Computed values

At the binary-encounter-Bethe (BEB) theory on G0W0 levels//ωB97X-D3(BJ) level, gaseous Al(iPr)3 (name: triisopropylaluminium) (remark: not checked against measurements) shows an electron-impact ionization rate coefficient (Maxwellian electrons, kT = 2 eV) of 8.6e-16 m³/s, an electron-impact ionization rate coefficient (Maxwellian electrons, kT = 3 eV) of 6.7e-15 m³/s, an electron-impact ionization rate coefficient (Maxwellian electrons, kT = 5 eV) of 4.3e-14 m³/s and an electron-impact ionization rate coefficient (Maxwellian electrons, kT = 10 eV) of 2.2e-13 m³/s.